Calculated properties

gaseous CF3C≡CF (name: tetrafluoropropyne) was studied in binary-encounter-Bethe (BEB) theory on Hartree-Fock orbitals with an ωB97M-V threshold, where its peak electron-impact total ionization cross section (TICS) equals 8.09 Å².
Within binary-encounter-Bethe (BEB) theory on Hartree-Fock orbitals with an ωB97M-V threshold, gaseous SiEt3Cl (name: chlorotriethylsilane) (remark: not checked against measurements) is found to have a peak electron-impact total ionization cross section (TICS) of 22.7 Å² and a position of the maximum in the electron ionisation cross-section of 72 eV.
gaseous Ge(OH)(dmap) (name: (1-dimethylamino-2-propoxo)(hydroxo)germanium) was studied in binary-encounter-Bethe (BEB) theory on Hartree-Fock orbitals with an ωB97M-V threshold (remark: not checked against measurements), where its peak electron-impact total ionization cross section (TICS) equals 21.0 Å² and its position of the maximum in the electron ionisation cross-section equals 80 eV.
gaseous Ge(OEt)4 (name: tetraethoxygermane) was studied in binary-encounter-Bethe (BEB) theory on Hartree-Fock orbitals with an ωB97M-V threshold (remark: not checked against measurements), where its peak electron-impact total ionization cross section (TICS) equals 29.8 Å² and its position of the maximum in the electron ionisation cross-section equals 82 eV.
Within binary-encounter-Bethe (BEB) theory on Hartree-Fock orbitals with an ωB97M-V threshold, gaseous Mo(O2CH)2 (name: bis(formato)molybdenum) (remark: not checked against measurements; Hartree-Fock's electronic state may differ from DFT's) is found to have a peak electron-impact total ionization cross section (TICS) of 13.1 Å² and a position of the maximum in the electron ionisation cross-section of 94 eV.
gaseous α-terpinene (name: 1-isopropyl-4-methyl-1,3-cyclohexadiene) was studied in binary-encounter-Bethe (BEB) theory on Hartree-Fock orbitals with an ωB97M-V threshold, where its peak electron-impact total ionization cross section (TICS) equals 24.1 Å².
gaseous GeFBr3 (name: tribromofluorogermane) was studied in binary-encounter-Bethe (BEB) theory on Hartree-Fock orbitals with an ωB97M-V threshold (remark: not checked against measurements), where its peak electron-impact total ionization cross section (TICS) equals 14.1 Å² and its position of the maximum in the electron ionisation cross-section equals 70 eV.
Within binary-encounter-Bethe (BEB) theory on Hartree-Fock orbitals with an ωB97M-V threshold, gaseous TiCpCl2 (name: dichloro(cyclopentadienyl)titanium) (remark: not checked against measurements; Hartree-Fock's electronic state may differ from DFT's) is found to have a peak electron-impact total ionization cross section (TICS) of 19.7 Å² and a position of the maximum in the electron ionisation cross-section of 74 eV.
gaseous OsH4 (name: osmium tetrahydride) was studied in binary-encounter-Bethe (BEB) theory on Hartree-Fock orbitals with an ωB97M-V threshold (remark: not checked against measurements; Hartree-Fock's electronic state may differ from DFT's), where its peak electron-impact total ionization cross section (TICS) equals 8.19 Å² and its position of the maximum in the electron ionisation cross-section equals 67 eV.
gaseous BCl3(OH2) (name: aquatrichloroboron) was studied in binary-encounter-Bethe (BEB) theory on Hartree-Fock orbitals with an ωB97M-V threshold (remark: not checked against measurements), where its peak electron-impact total ionization cross section (TICS) equals 13.2 Å² and its position of the maximum in the electron ionisation cross-section equals 74 eV.
Within binary-encounter-Bethe (BEB) theory on Hartree-Fock orbitals with an ωB97M-V threshold, gaseous SnCl2(PMe3) (name: dichloro(trimethylphosphine)tin) (remark: not checked against measurements) is found to have a peak electron-impact total ionization cross section (TICS) of 22.3 Å² and a position of the maximum in the electron ionisation cross-section of 66 eV.
Within binary-encounter-Bethe (BEB) theory on Hartree-Fock orbitals with an ωB97M-V threshold, gaseous SiF3(OSiMe3) (name: trifluoro(trimethylsiloxy)silane) (remark: not checked against measurements) is found to have a peak electron-impact total ionization cross section (TICS) of 16.8 Å² and a position of the maximum in the electron ionisation cross-section of 88 eV.